First-principles data

When a neutral missing Al atom (VAl) in Ag5Al (No. 123) (24-atom supercell) is calculated with rVV10 (remark: doubtful), the density of states within about 0.4 eV of the Fermi level is 0.317 states/eV per atom.